DFT results

Formula	Space group	Case	Theory	Result
orthorhombic RuCS	Pmn2_1, orthorhombic	(1 0 0) surface plane, 7.1 Å thin film	GGA-PBE	mean nearest-neighbor separation 1.859 angstrom; distance between the top and bottom atomic planes of the slab 6.515 angstrom; minimum distance between any two atoms 1.743 angstrom
nickel(II) telluride	-	slab model of the (10-10) surface, thickness ≈ 10 Å, Se substituted for the outermost Te	GGA-PBEsol	mean nearest-neighbor separation 2.534 angstrom; vertical distance between the top and bottom atoms 8.555 angstrom; nearest-neighbour distance from a substitution site to the rest of the slab 2.533 angstrom
InGaNAs	P3m1	(11-20) surface, 5.6 Å film	GGA-PBE	mean nearest-neighbor separation 2.172 angstrom; distance between the top and bottom atomic planes of the slab 4.786 angstrom; minimum distance between any two atoms 1.913 angstrom
rhombohedral K2Ba3Sr3	R3m, rhombohedral	(11-20) surface plane, 10.6 Å thin film	GGA-PBE	mean nearest-neighbor separation 4.209 angstrom; distance between the top and bottom atomic planes of the slab 7.622 angstrom; minimum distance between any two atoms 4.054 angstrom
FeB-type titanium monosilicide	-	(0 1 0) surface plane, 5.4 Å thin film	LDA	mean nearest-neighbor separation 2.415 angstrom; distance between the top and bottom atomic planes of the slab 3.830 angstrom; minimum distance between any two atoms 2.348 angstrom
orthorhombic Ga2AlP3	Imm2, orthorhombic	(1 0 0) surface plane, 7.7 Å thin film	GGA-PBEsol	mean nearest-neighbor separation 2.332 angstrom; distance between the top and bottom atomic planes of the slab 6.227 angstrom; minimum distance between any two atoms 2.319 angstrom
orthorhombic ZrTiSi2	Pmn2_1, orthorhombic	(0 1 0) surface plane, 20.3 Å thin film	GGA-PBE	mean nearest-neighbor separation 2.531 angstrom; distance between the top and bottom atomic planes of the slab 18.75 angstrom; minimum distance between any two atoms 2.417 angstrom
trigonal GaAlNP	P3m1, trigonal	(11-20) surface plane, 3.5 Å thin film	GGA-PBEsol	mean nearest-neighbor separation 1.982 angstrom; distance between the top and bottom atomic planes of the slab 2.747 angstrom; minimum distance between any two atoms 1.781 angstrom
trigonal Ga2AlPAs2	P3m1, trigonal	(11-20) surface plane, 6.0 Å thin film	GGA-PBE	mean nearest-neighbor separation 2.416 angstrom; distance between the top and bottom atomic planes of the slab 4.564 angstrom; minimum distance between any two atoms 2.339 angstrom
antifluorite lithium selenide	Fm-3m, cubic	(1 1 0) surface plane, 8.5 Å thin film	r²SCAN	mean nearest-neighbor separation 2.523 angstrom; distance between the top and bottom atomic planes of the slab 6.263 angstrom; minimum distance between any two atoms 2.499 angstrom
orthorhombic TaNbB2	Amm2, orthorhombic	(0 1 0) surface plane, 4.9 Å thin film	GGA-PBEsol	mean nearest-neighbor separation 2.062 angstrom; distance between the top and bottom atomic planes of the slab 3.129 angstrom; minimum distance between any two atoms 1.780 angstrom
TiTaCN	R3m	(11-20) surface, 9.2 Å film	GGA-PBEsol	mean nearest-neighbor separation 2.084 angstrom; distance between the top and bottom atomic planes of the slab 7.741 angstrom; minimum distance between any two atoms 1.995 angstrom
SnGeSSe	-	sheet	GGA-PBEsol	mean nearest-neighbor separation 2.520 angstrom; vertical distance between the top and bottom atoms 2.886 angstrom; unit cell dimension a 5.755 angstrom; cell parameter along the b axis 8.981 angstrom; average distance from Sn to its 3 nearest neighbors 2.729 angstrom; average distance from Ge to its 3 nearest neighbors 2.556 angstrom
rhombohedral MgHgS2	R3m, rhombohedral	(11-20) surface plane, 8.1 Å thin film	LDA	mean nearest-neighbor separation 2.404 angstrom; distance between the top and bottom atomic planes of the slab 6.687 angstrom; minimum distance between any two atoms 2.364 angstrom
RuPdGe2	P21	(100) surface, 9.8 Å film	GGA-PBE	mean nearest-neighbor separation 2.528 angstrom; distance between the top and bottom atomic planes of the slab 8.043 angstrom; minimum distance between any two atoms 2.500 angstrom
hexagonal TaNbN2	P-6m2, hexagonal	(11-20) surface plane, 7.4 Å thin film	GGA-PBE	mean nearest-neighbor separation 2.105 angstrom; distance between the top and bottom atomic planes of the slab 5.929 angstrom; minimum distance between any two atoms 2.009 angstrom
Ta2V	Fmmm	(001) surface, 19.9 Å film	GGA-PBEsol	mean nearest-neighbor separation 2.634 angstrom; distance between the top and bottom atomic planes of the slab 17.38 angstrom; minimum distance between any two atoms 2.594 angstrom
CrB-type SrSi	Cmcm	(001) surface, 10.1 Å film	GGA-PBE	mean nearest-neighbor separation 2.833 angstrom; distance between the top and bottom atomic planes of the slab 8.670 angstrom; minimum distance between any two atoms 2.394 angstrom
orthorhombic PdNiSi2	Pmn2_1, orthorhombic	(0 1 0) surface plane, 5.4 Å thin film	GGA-PBEsol	mean nearest-neighbor separation 2.332 angstrom; distance between the top and bottom atomic planes of the slab 4.225 angstrom; minimum distance between any two atoms 2.266 angstrom
rock-salt NaBr	Fm-3m	(001) surface, 14.8 Å film	GGA-PBEsol	mean nearest-neighbor separation 2.940 angstrom; distance between the top and bottom atomic planes of the slab 11.97 angstrom; minimum distance between any two atoms 2.903 angstrom
PdNi2	Immm	(010) surface, 5.3 Å film	GGA-PBEsol	mean nearest-neighbor separation 2.472 angstrom; distance between the top and bottom atomic planes of the slab 3.598 angstrom; minimum distance between any two atoms 2.446 angstrom
hexagonal hafnium nitride	P6_3/mmc, hexagonal	(10-10) surface plane, 8.1 Å thin film	GGA-PBEsol	mean nearest-neighbor separation 2.196 angstrom; distance between the top and bottom atomic planes of the slab 6.776 angstrom; minimum distance between any two atoms 2.161 angstrom
C49 zirconium disilicide	-	(0 0 1) surface plane, 3.7 Å thin film	GGA-PBEsol	mean nearest-neighbor separation 2.487 angstrom; distance between the top and bottom atomic planes of the slab 2.061 angstrom; minimum distance between any two atoms 2.356 angstrom
beta-TaNO	-	(0 0 1) surface plane, 7.7 Å thin film	GGA-PBE	mean nearest-neighbor separation 1.953 angstrom; distance between the top and bottom atomic planes of the slab 7.343 angstrom; minimum distance between any two atoms 1.914 angstrom
InAlSbBi	R3m	(11-20) surface, 6.9 Å film	GGA-PBE	mean nearest-neighbor separation 2.754 angstrom; distance between the top and bottom atomic planes of the slab 5.216 angstrom; minimum distance between any two atoms 2.671 angstrom
monoclinic W2MoSi4Ge2	C2, monoclinic	(0 0 1) surface plane, 6.7 Å thin film	GGA-PBE	mean nearest-neighbor separation 2.534 angstrom; distance between the top and bottom atomic planes of the slab 4.969 angstrom; minimum distance between any two atoms 2.447 angstrom
MnP-type nickel monosilicide	Pnma, orthorhombic	(0 0 1) surface plane, 8.4 Å thin film	GGA-PBE	mean nearest-neighbor separation 2.283 angstrom; distance between the top and bottom atomic planes of the slab 7.183 angstrom; minimum distance between any two atoms 2.262 angstrom
perovskite barium zirconium sulfide	-	(0 0 1) surface plane, 7.0 Å thin film	GGA-PBE	mean nearest-neighbor separation 2.572 angstrom; distance between the top and bottom atomic planes of the slab 6.283 angstrom; minimum distance between any two atoms 2.349 angstrom
orthorhombic Sc3CoC4	Immm, orthorhombic	(1 0 0) surface plane, 8.5 Å thin film	GGA-PBEsol	mean nearest-neighbor separation 1.828 angstrom; distance between the top and bottom atomic planes of the slab 6.733 angstrom; minimum distance between any two atoms 1.350 angstrom
HgS	-	(110) film, about 12 Å thick, with Se for the outermost S	GGA-PBEsol	mean nearest-neighbor separation 2.509 angstrom; vertical distance between the top and bottom atoms 11.07 angstrom; nearest-neighbour distance from a substitution site to the rest of the slab 2.590 angstrom
rhombohedral lithium gallium telluride	R3m, rhombohedral	(11-20) surface plane, 6.6 Å thin film	GGA-PBE	mean nearest-neighbor separation 2.585 angstrom; distance between the top and bottom atomic planes of the slab 5.229 angstrom; minimum distance between any two atoms 2.487 angstrom
rhombohedral thallium bismuth selenide	R-3m, rhombohedral	(11-20) surface plane, 6.5 Å thin film	GGA-PBE	mean nearest-neighbor separation 2.994 angstrom; distance between the top and bottom atomic planes of the slab 4.463 angstrom; minimum distance between any two atoms 2.870 angstrom